Simulation summary

Si0.53125Ge0.46875/Si0.96875Sn0.03125 on Si(001); HSE06+SOC; conduction band offset Ec(Si0.96875Sn0.03125) − Ec(Si0.53125Ge0.46875) -0.177 eV; valence band offset Ev(Si0.53125Ge0.46875) − Ev(Si0.96875Sn0.03125) 0.349 eV; calculated bandgap of Si0.53125Ge0.46875 0.799 eV; calculated bandgap of Si0.96875Sn0.03125 0.971 eV
interface between HfSi2 and Si (110), with segregated Ba; r²SCAN; interface energy per unit area 0.87 J/m2
largely disordered Ru3Lu/a-HfO2; r2SCAN with HSE06 band edges (remark: a learned potential made the glass; doubtful); p-type Schottky barrier height 3.939 eV
tin replacing silicon at the interface between NiSi(212) and Si(001), 1.69×10¹⁴ cm⁻²; r²SCAN (remark: an idealized interface; this method failed its lab check); barrier height for electrons (ΦB,n) 0.52 eV; SBH for holes 0.26 eV
Mo0.5W0.5Se2 on MoSe2; r2SCAN+rVV10; interlayer binding energy 17.31 meV/Å^2; interlayer distance d 3.547 Å; potential step due to the interface dipole 0.008 eV
SrGd2O4 (001) on Ba2HfS4 (001); r2SCAN+rVV10; work of separation (WoS) 0.78 J/m2; shortest interfacial contact distance 2.63 Å; interface dipole potential step ΔV -0.07 eV
Ti3InN (110) on hexagonal MoS2 (0001); r2SCAN+rVV10; shortest interfacial contact distance 2.32 Å; interface dipole potential step ΔV -1.50 eV
Pm-3m ScRh3(111) on C2/c CaGa4O7(100); r2SCAN+rVV10; shortest interfacial contact distance 2.20 Å; interface dipole potential step ΔV -0.04 eV
Ag(111) on LiF(110) (rock salt structure); r2SCAN+rVV10; equilibrium interfacial distance d0 2.65 Å
V2O5 (001)/BaBiO3 (20-1) interface; r2SCAN+rVV10 with HSE06 band edges; valence band offset Ev(V2O5) − Ev(BaBiO3) -2.05 eV; conduction band offset Ec(V2O5) − Ec(BaBiO3) 0.19 eV
crystalline Hf3TaN4 on amorphous Al2O3 with 7 O/nm² between them; r2SCAN with HSE06 band edges (remark: a learned potential made the glass; doubtful); p-type Schottky barrier height 3.811 eV
InGaZnO4 (11-20) contacted by Sb (0001); r2SCAN+rVV10 with HSE06 band edges (remark: this method failed a lab check: a barrier's change between two metals on one substrate); n-type Schottky barrier height 0.59 eV; p-type Schottky barrier height 2.40 eV